Calculated properties

Bi₂PtBa (Cmmm, No. 65); r2SCAN+rVV10; volume 30.7 Å³/atom
Y3Au2Al3 (P-62m); r2SCAN; volume 22.4 Å³/atom